Simulation summary

[rev-vdW-DF2//r²SCAN+rVV10] amorphous InGaZnO4 with a surface OH concentration of 6.9 per nm², reaction O-H* + O-Mg(C5H5)* → (O)2Mg* + CpH (later ligand exchange; following O-H* + MgCp2 → O-Mg(C5H5)* + CpH; the grafted Mg is bonded to one O and one OH of the surface), cell cross-section 1.16 nm² parallel to the surface (remark: r2SCAN+rVV10 missed its lab check on barriers; may be largely strain; one patch of a glass that a learned potential made; the path ends above the lowest product, and the step's own rise may be far lower): overall energy barrier including desorption (largest rise from any state to a later one) = 0.87 eV
[HSE06-D3(BJ)//r²SCAN+rVV10] hydroxylated α-Al2O3(0001) surface bearing 15.3 bridging OH per nm², reaction O-H* + Ge(OMe)4 → O-Ge(OMe)3* + MeOH (first ligand exchange), calculated in a cell of 1.37 square nanometers (remark: r2SCAN+rVV10 missed its lab check on barriers; a higher saddle may lie on the way; no saddle was found): overall energy barrier including desorption (largest rise from any state to a subsequent one) = 0.71 eV